Calculated properties

DFT (PBEsol) run on Zn7CuSr2 in C222, lithium incorporated on the zinc sublattice (site 4 of 5), 1-in-21 replacement finished: substitution energy = 0.39 eV
SevenNet-l3i5+D3(BJ) (machine-learned potential) run on PtS2Cl2 in C2/m (remark: doubtful: it relaxed to a cell whose proportions differ from the given one's by over 8%) finished: shear modulus (Hill average) = 15.61 GPa, Young's modulus (Hill average) = 40.35 GPa, Poisson's ratio (Hill average) = 0.292
r2SCAN meta-GGA run on ZnCu2Sr2O2S2 in I4/mmm, (100) surface plane, t_film = 6.0 Å finished: ionization energy = 3.76 eV
r2SCAN meta-GGA run on Cu8Pt in I4/mmm, neutral carbon interstitial, 27-site supercell finished: density of states within about 0.4 eV of the Fermi level = 0.298 states/eV per atom
r2SCAN meta-GGA run on BiPdCa in F-43m, (110) surface plane, t_film = 11.8 Å finished: mean distance to the nearest neighbour = 2.832 Å, distance between the film's outermost nuclei = 9.560 Å, shortest distance between two atoms = 2.771 Å
TASK run on CuSrNaF6 in P312 finished: computed widest gap near the Fermi level = 7.896 eV, computed gap between filled and empty levels = 2.004 eV
SG4 run on Ta2Nb2TiC5 in R3m, Hf substituting for Nb (site 2 of 2), 1 in 8 finished: density of states within about 0.4 eV of the Fermi level = 0.322 states/eV per atom
MS-B86bl run on AgAuHf in P4/nmm, nickel incorporated on the gold sublattice, 1-in-8 replacement (remark: doubtful: it includes the strain energy of another functional's geometry) finished: substitution energy = 0.77 eV
HISS run on L12 Pd3V finished: density of states within about 0.4 eV of the Fermi level = 0.452 states/eV per atom, spin polarisation near the Fermi level = 17.42 %, largest spin moment on one atom = 2.030 μB
WC run on Pb3SSe2 in P21/m, (010) surface plane, t_film = 6.4 Å finished: electron affinity = 3.86 eV
DFT (PBEsol) run on bcc elemental iron in Im-3m, germanium on a lattice site, 1-in-32 replacement finished: lattice constant a = 2.794 Å, mean distance from the doped site to its 8 nearest neighbours = 2.456 Å, change in volume per atom = 0.784 %
r2SCAN meta-GGA run on Ag2YLa in P4/mmm, (110) surface plane, t_film = 7.7 Å finished: mean distance to the nearest neighbour = 3.074 Å, distance between the film's outermost nuclei = 5.367 Å, shortest distance between two atoms = 2.971 Å